Simulation summary

At the OFR2 level, orthorhombic Ga<sub>4</sub>Ti<sub>2</sub>Hf (space group Immm) (at 16 GPa) shows an electronic density of states near the Fermi level (within about 0.2 eV) of 0.406 states/eV per atom.

At the r2SCAN+SOC level, Cs2CaCu2S4 (space group C2/m) shows a formation energy from the elements of -1.13 eV/atom.

At the PBE0 level, Pb5BeS3Se3 (space group P3m1) (on the lattice of Hg5BeS3Se3) shows a calculated E<sub>g</sub> of 1.61 eV.

According to BLYP, La2PtBi2 (space group P63/mmc) (remark: doubtful: it includes the strain energy of another functional's geometry) has a formation energy from the elements of -0.93 eV/atom.